r2SCAN meta-GGA gives Sr₂LaCu₃O₇ (Pmmm, no. 47) a calculated bandgap of 0.00 eV.

r2SCAN+U predicts that CaMo₂O₄ (Pnma, no. 62) has a first-order pressure coefficient of the electronic gap of -8.3 meV/GPa, a calculated volume deformation potential of the band gap aV of 1.37 eV, a calculated volume deformation potential of the minimum direct band gap of 1.37 eV, a d(log moment)/d(log volume) of 0.35 and a K of 166 GPa.